hydroxylated m-HfO2(-111) with terminal and bridging OH coverages of 2.3 and 2.3 nm⁻², surface Hf atom (bonded to 6 O, and to Co of the adsorbate; 1.6 Å below the adsorbate-free surface's top heavy atom) beside intact adsorbed CoCp(CO)2, θ = 0.76 nm⁻²; r2SCAN+rVV10 (remark: a bond of the surface opens); minimum Hf–O bond length: 2.06 Å; maximum Hf–O bond length: 2.30 Å; Hf(surface)-Co(adsorbate) bond distance: 3.10 Å